NHS7 (Pnma): calculated and measured properties

### Density
| source | value | notes |
|---|---|---|
| experiment | 2.01 g/cm³ | orthorhombic, 293 K |
| r²SCAN+rVV10 | 2.05 g/cm³ | calculated |

### Formation energy
| source | value | notes |
|---|---|---|
| experiment | 89.3 kJ/mol, or 0.103 eV/atom | formation enthalpy, 298 K |
| r²SCAN+rVV10 | 0.036 eV/atom | calculated |